First-principles data

AlF3/α-AlF3(01-12) with one AlF3 unit added, reaction Al(CH3)* + F* + Al(CH3)3(g) → Al(CH3)2* + AlF(CH3)2(g) at the added Al atom (originally bonded to 5 F), A = 1.92 nm² per surface cell
functional: RPBE//r2SCAN+rVV10
remark: not checked against measurements
ligand uptake energy (negative = exothermic): -0.06 eV

Cl_Cu substitutional defect at the (101) symmetric [010]-tilt grain boundary in θ-CuAl2, solute coverage of one atom per 0.92 nm²
functional: DFT (r2SCAN)
remark: not checked against measurements; a lower structure of the clean boundary exists
change in ideal work of separation per segregant atom, Rice-Wang thermodynamic model, segregant at its most favourable site on either fracture surface (negative if embrittling): -2.85 eV
solute-induced change in work of separation, with the solute at its most stable site on either fracture surface: -0.50 J m-2
energy to transfer the solute from a substitutional site in bulk CuAl2 to its most stable site on either fracture surface: -4.06 eV

NTi (Fm-3m, no. 225), point defect B_i, another low-energy configuration, B with 4 neighboring N, 1.84 Å from the closest N site of the perfect crystal
functional: DFT (r2SCAN)
smallest ħω of the three localized B modes in a rigid host lattice: 81 meV
intermediate ħω of the three localized B modes in a rigid host lattice: 81 meV
ħω_max of the three B modes (fixed host): 81 meV

Al13Ba7 (P-3m1, no. 164), r2SCAN-relaxed structure
functional: LAK + Boltzmann transport with a constant relaxation time
remark: the same calculation in r2SCAN missed its lab check on Hall coefficients for a constant mean free path; a component's sign depends on the scattering that is assumed; so anisotropic that a polycrystal's value can lie far from the mean
normal Hall coefficient at 295 K (low field along a, negative for n-type conduction): 6.29 ×10⁻¹⁰ m³/C
normal Hall coefficient at 295 K in a weak magnetic field parallel to c (negative for n-type conduction): -2.69 ×10⁻¹⁰ m³/C
ordinary R_H at 295 K (low-field limit, directional average, negative if electron-like): 3.30 ×10⁻¹⁰ m³/C

noncrystalline SiO2 surface with 4.1 OH per 100 Å², etch step (*O)2SiF2 + CH3F(g) → (*O)SiF3 + *OCH3 (CH3F breaking the Si-O back bond; once the site has reacted with 1 HF), fourfold-coordinated Si, initially 1.57/1.58 Å from its F neighbors and 1.60/1.61 Å from its O neighbors, 1.61 Å bond dissociates, 1.45 nm² simulation cell
functional: HSE06-D3(BJ)//r2SCAN+rVV10 with a ωB97M-V cluster correction
remark: r2SCAN+rVV10 missed its lab check on barriers; one patch of a glass that a learned potential made; one site of one small amorphous model; the surface is metastable, as it has a lower form
intrinsic activation barrier (referenced to the adsorbed reactants): 2.47 eV
transition-state energy minus the sum of the isolated reactant energies: 2.10 eV
E_a,rev: 2.53 eV
overall energy barrier (largest rise from any state to a later one): 2.47 eV

AsGa, point defect F_As, charge 0, atom: As with 4 Ga at 2.47 to 2.50 Å, 3.9 Å from the defect
functional: DFT (r2SCAN)
ground-state partial charge on arsenic from Bader analysis: -0.67 e
change in As Bader charge relative to the perfect crystal: 0.00 e

ClGa4La3 (I4/mcm, no. 140), r2SCAN-relaxed structure
functional: HSE06 + Boltzmann transport with a constant relaxation time
remark: the same calculation in r2SCAN missed its lab check on Hall coefficients for a constant mean free path; the mean Hall coefficient's sign depends on the scattering that is assumed
normal Hall coefficient at 295 K (low field along a, negative for n-type conduction): -2.33 ×10⁻¹⁰ m³/C
normal Hall coefficient at 295 K in a weak magnetic field parallel to c (negative for n-type conduction): 22.4 ×10⁻¹⁰ m³/C
ordinary R_H at 295 K (low-field limit, directional average, negative if electron-like): 5.90 ×10⁻¹⁰ m³/C

the 180° domain wall on (21-30) in wurtzite AlN, an IDB* with a kink every 2½ cells, whose step moves those kinks, at -3% biaxial strain across the polar axis
functional: LDA on r2SCAN+rVV10 geometries
remark: not checked against measurements
domain wall formation energy (DWE): 351.1 mJ/m²
activation energy per unit area for moving the entire domain wall one step: 269.4 mJ/m²